Computed values

| Crystal | Case | Functional | Remark | Result |
|---|---|---|---|---|
| zinc blende AlN co-doped with 8.33% Zn and 8.33% Ge on the cation sites | stress-free, one quasi-random Al40Zn4Ge4N48 cell | LDA | the same calculation in HSE06 missed its lab check | calculated bandgap energy (counting any defect levels) 2.16 eV |
| N on Si's site near the interface of pseudomorphic Si0.75Ge0.25 on Si(001) | 0.3 Å into the Si from interface 1, at a site bonded to 4 Si | r²SCAN | one site in one model; the same calculation in HSE06 missed its lab check | Fermi level position above the Si0.75Ge0.25 VBM where the stable charge state changes between 0 and -1 0.40 eV |
| Ir(100): cyclo[C(CH2CO)CHCHCHCH]* → cyclo[C(CH2C)CHCHCHCH]* + O* | - | optB88-vdW//rev-vdW-DF2 | the same calculation in rev-vdW-DF2 missed its lab check | forward activation barrier from the adsorbed reactant 0.88 eV |
| amorphous SiO2 with an OH coverage of 4.1 nm⁻² | etch step (*O)3SiF + HF(g) + NH3(g) → (*O)2SiF2 + *OH + NH3(g) (HF breaking the Si-O back bond, with NH3 as the proton's relay), at a site where one Si atom starts bonded to F at 1.59, O at 1.60, O at 1.63, O at 1.63 Å, 1.45 nm² cell | transition-state theory on r2SCAN+rVV10 | this method missed its lab check on barriers; one patch of a glass that a learned potential made; one site of one small amorphous model; the products lie above the transition state; the reference surface relaxed to a lower form; the surface is metastable, as it has a lower form | log10 of the kinetic constant in s⁻¹ for the adsorbed molecule passing over the barrier at 25 °C 4.4; log10 of the kinetic constant in s⁻¹ for the adsorbed molecule passing over the barrier at 250 °C 8.2; log10 of the kinetic constant in s⁻¹ for the adsorbed molecule passing over the barrier at 600 °C 10.2 |